DFT results

With r²SCAN, we obtain for orthorhombic AlCuLa2 [Imm2] an interband ε2 (0.5 eV) of 81, an interband ε2 (0.75 eV) of 62, an interband ε2 (1 eV) of 34, an interband ε2 (1.25 eV) of 27, an interband ε2 (1.5 eV) of 30 and an interband ε2 (2 eV) of 20.
Calculations on Mn2CrO5 [P2/c] with HSE yield a calculated least direct gap of 1.83 eV.
With r²SCAN, we obtain for hexagonal Sc3Ti [P6_3/mmc] a field gradient Vzz (Sc) of -1.25 ×10²¹ V/m², a field gradient's asymmetry (Sc) of 0.75, a quadrupole coupling size (Sc) of 6.65 MHz, a highest NQR line (Sc) of 1.34 MHz, a field gradient Vzz (Ti) of 1.17 ×10²¹ V/m² and a field gradient's asymmetry (Ti) of 0.00.
Calculations on orthorhombic AsCaPd3 [Imma] with r²SCAN yield an interband ε2 (3 eV) of 10 and an interband ε2 (5 eV) of 5.0.
Calculations on monoclinic CaF6LiMn [C2/c] with r²SCAN+U yield a field gradient Vzz (Li) of -0.082 ×10²¹ V/m², a field gradient's asymmetry (Li) of 0.31, a quadrupole coupling size (Li) of 0.079 MHz, a highest NQR line (Li) of 0.040 MHz, a field gradient Vzz (Ca) of 2.24 ×10²¹ V/m² and a field gradient's asymmetry (Ca) of 0.48.
With r²SCAN, we obtain for rhombohedral MgNi8Y3 [R3m] a shear modulus of 52.5 GPa, a Young's modulus of 139 GPa, a Poisson ratio of 0.32, a density of 7.25 g/cm³, a hydrostatic bulk modulus of 130 GPa and a universal anisotropy index of 0.27.
With r²SCAN+U, we obtain for monoclinic F6Ge2Mn [C2/c] an electron mass (at 16° from [101]) of 0.86 m_e, an electron mass (along b) of 1.6 m_e and an electron mass (at 13° from [10−1]) of 2.6 m_e.
With r²SCAN, we obtain for MnPt2O6 [P-31m] a magnetic moment of 0.00 μB per atom.